Computed values

Formula	Symmetry	System	Functional	Remark	Result
rhombohedral La₂GeS	R3̄m, no. 166	(101̄4) slab	r2SCAN	-	adsorption energy of whole H2 in r2SCAN -0.14 eV
trigonal Pt₃Te₂	P3̄m1, no. 164	-	r2SCAN	-	shear modulus 5 GPa; Young's modulus 14 GPa
tetragonal Sc₅Au₂Sb	I4/mcm, no. 140	-	r2SCAN	-	net moment 0.00 μB/atom
rhombohedral BaHf(BO₃)₂	R3̄c, no. 167	(101̄4) slab	r²SCAN+rVV10	-	surface energy 0.93 J/m2
triclinic BiP₅	P1̄, no. 2	-	r²SCAN+rVV10	-	density 4.55 g/cm³; cohesive energy 3.35 eV/atom
tetragonal Cu₂BeGeS₄	I4̄2m, no. 121	-	r2SCAN	-	density 4.07 g/cm³; energy above competing phases 26 meV/atom; cohesive energy 3.99 eV/atom
Heusler Mn₂VAl	Fm3̄m, no. 225	-	PBEsol	-	mean surface energy of the equilibrium shape 2.791 J/m²; flatness of the equilibrium shape 1; elongation of the equilibrium shape 1; sphericity of the equilibrium shape 0.95; formation energy of a 5 nm particle -0.018 eV per atom
orthorhombic NdTh₂N₃	Fddd, no. 70	(010) slab	r2SCAN	on (010), C next to Th, H to N	energy of CH4's fragments side by side in r2SCAN 0.49 eV
cubic Mg₆TiO₈	Fm3̄m, no. 225	-	HSE06	-	computed least direct gap 5.52 eV
orthorhombic LiInSe₂ (lithium selenoindate)	Pna2₁, no. 33	-	the study of doping limits (r²SCAN+rVV10, against HSE06's band edges)	-	n-type doping limit below the conduction-band bottom -0.04 eV; p-type doping limit above the valence-band top 0.56 eV; higher doping limit 0.56 eV
BeSnP2	I-42d	(211) surface	r2SCAN	may be polar	surface energy 1.07 J/m2
cubic Ba₃MgO	Pm3̄m, no. 221	(310) slab	r²SCAN+rVV10	-	work function 2.43 eV
wolframite-type scandium orthotantalate	-	V_Sc⁰, Sc-rich	r2SCAN	-	defect formation energy 14.54 eV
orthorhombic InB₃₁N₃₂	Imm2, no. 44	-	HSE06+D3	-	net moment 0.00 μB/atom
CaScBi	P4/nmm	-	r²SCAN+rVV10	-	largest atomic moment 0.65 μB; magnetisation 0.00 T; size of the spin polarisation at Fermi level 0.00 %; lead of parallel spins over the best other order -4 meV per magnetic atom
tetragonal Cu₂MgSiTe₄	I4̄2m, no. 121	-	HSE06	-	net moment 0.00 μB/atom
Sr2RhO3	Immm	interstitial P	r2SCAN	may include the filling of a band	binding energy of one added P atom -1.38 eV
spinel magnesium orthogermanate	-	-	a learned potential, on slabs that it relaxed and DFT didn't	-	mean surface energy of the equilibrium shape, from slabs that a learned potential relaxed and DFT didn't 1.93 J/m²; share of the equilibrium shape on its main form of face, from slabs that a learned potential relaxed and DFT didn't 50 %; flatness of the equilibrium shape, from slabs that a learned potential relaxed and DFT didn't 1; elongation of the equilibrium shape, from slabs that a learned potential relaxed and DFT didn't 1; sphericity of the equilibrium shape, from slabs that a learned potential relaxed and DFT didn't 0.95
Mn2ZnGa	P4/mmm	-	r2SCAN	-	net moment 0.00 μB/atom
trigonal ZnHfN₂	P3m1, no. 156	-	r²SCAN+rVV10	-	density 9.44 g/cm³; energy above competing phases -66 meV/atom; cohesive energy 5.72 eV/atom
In7GaO12	C2/c	-	r2SCAN	-	energy of formation -1.86 eV/atom
Mo₂GaC MAX phase	P6₃/mmc, no. 194	Mnᵢ	r2SCAN	-	volume that one added Mn atom takes up 10.7 Å³; change of the cell's net moment with one Mn atom added 2.77 μB
monoclinic Ca₅MgO₆	C2/m, no. 12	-	r²SCAN+rVV10	-	density 3.43 g/cm³; energy above competing phases 56 meV/atom; cohesive energy 5.68 eV/atom
cubic Ti₇SiN₈	Fm3̄m, no. 225	-	r2SCAN	-	net moment 0.00 μB/atom